DFT results

Task: estimate the HSE06 ΔSCF on r2SCAN+rVV10 geometries result for a B atom (bonded to 3 F, and to O of the surface) of intact adsorbed BF3 on a-Al₂O₃ (7.2 OH/nm²) (coverage 0.90 × 10¹⁴ cm⁻²) (remark: not checked against measurements; one small patch, and a learned potential made the glass; the surface is metastable, as it has a lower form; a bond of the surface opens).
Answer: B 1s BE shift from B with 3 bonded F neighbors in BF₃ vapor -3.28 eV

Q: What does scalar-relativistic r2SCAN give for an isolated pair of neutral Cu and Ir atoms (lowest electronic state found, head-on collision, by centre-of-mass energy) (remark: not checked against measurements; lacks spin-orbit coupling, which matters here)?
A: The minimum approach distance at an energy of 1 eV is 1.774 Å, the minimum approach distance at an energy of 3 eV is 1.697 Å, the minimum approach distance at an energy of 10 eV is 1.539 Å, the minimum approach distance at an energy of 30 eV is 1.333 Å and the minimum approach distance at an energy of 100 eV is 1.089 Å.

Task: estimate the r2SCAN+rVV10 result for one Ne atom in a-Si:H with C_H = 10 at.% (simulation cell: H₁₂Si₁₀₈) (transition state at the bottleneck of one cell, ring of 11 Si atoms, centered 1.47 Å from the nearest atom of the unperturbed glass, shortest contact Ne–H 2.11 Å) (remark: a learned potential made the glass; the top is approximate, as no saddle converged).
Answer: QTAIM charge of Ne -0.09 e, largest shift in position of a host atom 0.67 Å and deformation energy of the glass 0.47 eV

Q: What does RPBE//rev-vdW-DF2 give for Ta(CH₃O)₃(NH)* dissociation to Ta(CH₃O)₃N* + H* over ε-TaN(10-11) with N termination (remark: this method puts whole depositions too far uphill)?
A: The reaction energy with each species adsorbed separately is -0.96 eV.

Task: estimate the B2GP-PLYP-D3(BJ)//ωB97X-D3(BJ) result for the gas-phase dissociative ionization e⁻ + AlMe(OMe) → Al(OMe)⁺ + CH3 + 2 e⁻ (remark: not checked against measurements).
Answer: minimum energy thermochemically required for the reaction at 0 K 9.97 eV

Task: estimate the HISS result for a complex of fluorine with a Si dangling bond (back-bonded to 2 Si + 1 O) in the near-interface region of Al₂O₃ on Si(001) (at a depth of 0.6 Å in Si, measured from interface 1 between its upper (001) face and Al₂O₃) (remark: one site in one model; the site was built around H, so may be tight; a lower structure may be missing; not checked against measurements).
Answer: binding energy of F relative to a free F atom (positive if bound), charge state 0 before and after binding 5.89 eV, binding energy relative to an isolated F atom with the Fermi level at the Si valence band maximum (positive = bound) 5.23 eV, binding energy Eb with respect to a free F atom (EF at Si mid-gap, Eb > 0 if bound) 5.89 eV and binding energy relative to an isolated F atom with the Fermi level at the Si conduction band minimum (positive = bound) 5.77 eV

Task: estimate the r2SCAN+rVV10//rev-vdW-DF2 result for SiI₂N(C(CH₃)(NCH(CH₃)₂))(CH(CH₃)₂)* → SiIN(C(CH₃)(NCH(CH₃)₂))(CH(CH₃)₂)* + I* on the Ni-terminated δ-Ni₂Si(100) surface (axes b < a < c) (remark: not checked against measurements).
Answer: reaction energy with each species adsorbed separately -1.40 eV

Q: What does RPBE ΔSCF on r2SCAN+rVV10 geometries give for an O atom (bonded to H and C) of intact adsorbed acetic acid on bare (0001)-oriented cobalt surface (coverage 1.19 × 10¹⁴ cm⁻²)?
A: The binding energy Eb of the oxygen 1s level with respect to the Fermi energy after calibration to one experimental line is 533.60 eV.

Task: estimate the unimolecular rate theory on PBE0-D3(BJ) result for gaseous CH3C(CH2)NCH2 (N₂ bath gas at 100 Pa, reactant at 10 Pa) (remark: the same calculation in ωB97M-V missed its lab check on main-group rates; faster routes may be missing).
Answer: log10(k_max / s⁻¹) for total one-step unimolecular decomposition at 100 °C, with k_max an upper bound -29.0, log10(k_max / s⁻¹) for total one-step unimolecular decomposition at 200 °C, with k_max an upper bound -18.8, log10(k_max / s⁻¹) for total one-step unimolecular decomposition at 300 °C, with k_max an upper bound -12.1, log10(k_max / s⁻¹) for total one-step unimolecular decomposition at 400 °C, with k_max an upper bound -7.4 and temperature for an upper-limit total one-step unimolecular decomposition rate of 0.01 s⁻¹ 575 °C

Task: estimate the DFT-r2SCAN result for a knocked-on oxygen atom in SiO₂ (silicon dioxide) (alpha-quartz lattice, 180-atom simulation box at 0 K, single 35.7 eV recoil event along [-0.37 -0.63 1 -0.83] from a site 2-fold coordinated by Si, 23° off head-on with a bonded neighbor, Si atom 1.5 Å along and 0.6 Å off the launch line) (remark: not checked against measurements).
Answer: excess energy of the relaxed damaged cell over the undamaged cell 4.89 eV

Task: estimate the rev-vdW-DF2 result for decomposition of adsorbed Al(C₂H₅)₃ to adsorbed Al(C₂H₅)₂ and adsorbed C₂H₅ on Al/Sc-terminated Al₃Sc(111) (remark: this method puts whole depositions too far uphill).
Answer: reaction energy with each species adsorbed separately -0.34 eV

Q: What does transition-state theory on rev-vdW-DF2//r2SCAN+rVV10 give for the reaction SiMe3(NHSiMe3) → SiMe3* + NHSiMe3* (SiMe3(NHSiMe3) = hexamethyldisilazane) on clean TiN (100) facet (supercell area 1.16 nm², p_gas = 10 Pa) (remark: this method missed its lab check on sticking probabilities; crowded by its periodic images; the product can fall back, so it assumes a further step that takes 1 s)?
A: The log10 of the site-normalised net rate (s⁻¹) at 150 °C, parallel reactions not considered is -10.8, the log10 of the site-normalised net rate (s⁻¹) at 250 °C, parallel reactions not considered is -9.7, the log10 of the site-normalised net rate (s⁻¹) at 350 °C, parallel reactions not considered is -10.0 and the log10 of the site-normalised net rate (s⁻¹) at 450 °C, parallel reactions not considered is -10.4.